First-principles data

[r2SCAN+rVV10] CaTe2 [I4/mcm]: formation energy = -1.24 eV per atom
[r2SCAN+U] MnAt2O6 [P21]: formation energy = -0.85 eV per atom
[DFT-r2SCAN] Sn3InPt4Ca2 [P-4m2]: formation energy = -0.80 eV per atom
[DFT-r2SCAN] Ga8Ag3Mg2 [C2/m]: formation energy = 0.05 eV per atom
[r2SCAN+rVV10] Mo6SrTe6 [P-6]: formation energy = -0.53 eV per atom
[DFT-r2SCAN] Pd12FeSc3 [P4/mmm]: formation energy = -0.68 eV per atom
[DFT-r2SCAN] Ni14CrGe [P4/mmm]: formation energy = -0.03 eV per atom
[DFT-r2SCAN] Al5Pd3Y2 [Ibam]: formation energy = -0.83 eV per atom
[DFT-r2SCAN] Au2Pd6Fe [C2/m]: formation energy = -0.11 eV per atom
[r2SCAN+rVV10] C22H36MnN6O12 [P-1]: formation energy = -0.49 eV per atom
[DFT-r2SCAN] Zr2CrSe4 [C2/m]: formation energy = -1.34 eV per atom
[DFT-r2SCAN] Sc2MgRh3 [P-3m1]: formation energy = -0.93 eV per atom
[DFT-r2SCAN] BiInAu2 [Pmmn]: formation energy = -0.15 eV per atom
[DFT-r2SCAN] NiUS3 [Pnma]: formation energy = -1.26 eV per atom
[DFT-r2SCAN] Ir4SrSi3 [P4/mmm]: formation energy = -0.80 eV per atom
[DFT-r2SCAN] Ag3Pd2Ca2 [C2/m]: formation energy = -0.40 eV per atom